With r²SCAN+U, we obtain for MoTi4Ba5O15 (space group Cmmm, #65) an average Bader volume of Ba of 20.4 Å³, an average Bader volume of Ti of 7.0 Å³, an average Bader volume of Mo of 10.2 Å³ and an average Bader volume of O of 12.2 Å³.

With r²SCAN+rVV10, we obtain for AmCdCsTe3 (space group Cmcm, #63) an average Bader volume of Cs of 39.5 Å³, an average Bader volume of Cd of 22.6 Å³, an average Bader volume of Am of 23.0 Å³ and an average Bader volume of Te of 47.3 Å³.

With r²SCAN+U, we obtain for FeCsF4 (space group Pmma, #51) an average Bader volume of Cs of 33.0 Å³, an average Bader volume of Fe of 7.2 Å³ and an average Bader volume of F of 14.9 Å³.

With r²SCAN, we obtain for ZnPd2Mg7 (space group P3m1, #156) an average Bader volume of Mg of 8.1 Å³, an average Bader volume of Pd of 49.5 Å³ and an average Bader volume of Zn of 44.8 Å³.

Calculations on La3PS6 (space group Cmc2_1, #36) with r²SCAN+rVV10 yield an average Bader volume of La of 21.6 Å³, an average Bader volume of P of 19.5 Å³ and an average Bader volume of S of 30.8 Å³.

With r²SCAN, we obtain for AlCuY2 (space group P4/mmm, #123) an average Bader volume of Y of 17.2 Å³, an average Bader volume of Cu of 24.9 Å³ and an average Bader volume of Al of 29.8 Å³.

With r²SCAN, we obtain for TaScMg2O6 (space group R3, #146) an average Bader volume of Mg of 4.7 Å³, an average Bader volume of Sc of 8.4 Å³, an average Bader volume of Ta of 9.0 Å³ and an average Bader volume of O of 13.8 Å³.

With r²SCAN, we obtain for CuPtRhMg3Y3 (space group P-6, #174) an average Bader volume of Y of 16.8 Å³, an average Bader volume of Mg of 8.0 Å³, an average Bader volume of Rh of 37.2 Å³, an average Bader volume of Pt of 38.3 Å³ and an average Bader volume of Cu of 38.5 Å³.

Calculations on Cs2MgBr3Cl (space group Immm) with r²SCAN+rVV10 yield an average Bader volume of Cs of 37.9 Å³, an average Bader volume of Mg of 5.9 Å³, an average Bader volume of Br of 40.3 Å³ and an average Bader volume of Cl of 30.8 Å³.

With r²SCAN, we obtain for Sr4SnRuO8 (space group P4/mmm) an average Bader volume of Sr of 16.8 Å³, an average Bader volume of Sn of 9.0 Å³, an average Bader volume of Ru of 10.4 Å³ and an average Bader volume of O of 14.2 Å³.

With r²SCAN+rVV10, we obtain for SnF2 (space group Cc, #9) an average Bader volume of Sn of 22.3 Å³ and an average Bader volume of F of 14.5 Å³.

With r²SCAN, we obtain for ScMg2PN4 (space group Pmn2_1, #31) an average Bader volume of Mg of 5.2 Å³, an average Bader volume of Sc of 10.0 Å³, an average Bader volume of P of 3.7 Å³ and an average Bader volume of N of 17.4 Å³.

With r²SCAN, we obtain for In3Ni2Mg2 (space group C2/m, #12) an average Bader volume of Mg of 7.3 Å³, an average Bader volume of Ni of 21.6 Å³ and an average Bader volume of In of 24.3 Å³.

With r²SCAN+rVV10, we obtain for PaHg2Tl2I6 (space group C2/m, #12) an average Bader volume of Tl of 34.2 Å³, an average Bader volume of Hg of 42.5 Å³, an average Bader volume of Pa of 22.5 Å³ and an average Bader volume of I of 48.0 Å³.

Calculations on TaB3 (space group C2/m, #12) with r²SCAN yield an average Bader volume of Ta of 11.4 Å³ and an average Bader volume of B of 7.6 Å³.

With r²SCAN, we obtain for ScIr2Ga (space group P4/mmm) an average Bader volume of Sc of 8.8 Å³, an average Bader volume of Ir of 19.9 Å³ and an average Bader volume of Ga of 11.5 Å³.

With r²SCAN, we obtain for MoBaO4 (space group Pnma, #62) an average Bader volume of Ba of 24.6 Å³, an average Bader volume of Mo of 10.9 Å³ and an average Bader volume of O of 16.7 Å³.

Calculations on CaAg4As2 (space group R-3m) with r²SCAN yield an average Bader volume of Ca of 14.1 Å³, an average Bader volume of Ag of 18.6 Å³ and an average Bader volume of As of 25.3 Å³.

Calculations on Co2NaRb3Br8 (space group P-3m1, #164) with r²SCAN+U+rVV10 yield an average Bader volume of Rb of 31.1 Å³, an average Bader volume of Na of 8.9 Å³, an average Bader volume of Co of 13.7 Å³ and an average Bader volume of Br of 42.7 Å³.

With r²SCAN+rVV10, we obtain for K2BaZn2Se4 (space group C2/m) an average Bader volume of K of 22.2 Å³, an average Bader volume of Ba of 27.4 Å³, an average Bader volume of Zn of 14.9 Å³ and an average Bader volume of Se of 39.5 Å³.

Calculations on Co4DyB (space group P6/mmm, #191) with r²SCAN yield an average Bader volume of Dy of 14.9 Å³, an average Bader volume of Co of 12.5 Å³ and an average Bader volume of B of 8.2 Å³.

With r²SCAN, we obtain for NiCo2Zr8 (space group C2/m, #12) an average Bader volume of Zr of 18.3 Å³, an average Bader volume of Co of 22.1 Å³ and an average Bader volume of Ni of 23.8 Å³.

With r²SCAN, we obtain for AgNa4Cl5 (space group Immm, #71) an average Bader volume of Na of 9.1 Å³, an average Bader volume of Ag of 19.9 Å³ and an average Bader volume of Cl of 32.5 Å³.

Calculations on GaO3H3 (space group R-3, #148) with r²SCAN yield an average Bader volume of Ga of 7.0 Å³, an average Bader volume of O of 13.3 Å³ and an average Bader volume of H of 1.5 Å³.

Calculations on Ni5Si3 (space group Cmmm, #65) with r²SCAN yield an average Bader volume of Ni of 10.7 Å³ and an average Bader volume of Si of 10.7 Å³.

With r²SCAN+rVV10, we obtain for AuCH5SBr3 (space group P1, #1) an average Bader volume of Au of 23.1 Å³, an average Bader volume of C of 10.6 Å³, an average Bader volume of H of 5.5 Å³, an average Bader volume of S of 21.0 Å³ and an average Bader volume of Br of 33.4 Å³.

Calculations on PuZnCsSe3 (space group Cmcm, #63) with r²SCAN+rVV10 yield an average Bader volume of Cs of 38.0 Å³, an average Bader volume of Zn of 14.5 Å³, an average Bader volume of Pu of 21.2 Å³ and an average Bader volume of Se of 36.9 Å³.

With r²SCAN, we obtain for Zn2V8C3N3 (space group P-3m1, #164) an average Bader volume of V of 8.7 Å³, an average Bader volume of Zn of 17.3 Å³, an average Bader volume of C of 10.5 Å³ and an average Bader volume of N of 10.0 Å³.

Calculations on Co4N (space group Pm-3m, #221) with r²SCAN yield an average Bader volume of Co of 10.8 Å³ and an average Bader volume of N of 7.5 Å³.

With r²SCAN+rVV10, we obtain for CsAcMgS3 (space group P21/m) an average Bader volume of Cs of 39.2 Å³, an average Bader volume of Mg of 6.2 Å³, an average Bader volume of Ac of 25.5 Å³ and an average Bader volume of S of 39.3 Å³.

Calculations on BiIn2Se4I (space group Pnma) with r²SCAN+rVV10 yield an average Bader volume of Bi of 25.1 Å³, an average Bader volume of In of 18.7 Å³, an average Bader volume of Se of 32.3 Å³ and an average Bader volume of I of 44.8 Å³.

With r²SCAN, we obtain for NiMg6 (space group P-1, #2) an average Bader volume of Mg of 13.4 Å³ and an average Bader volume of Ni of 56.9 Å³.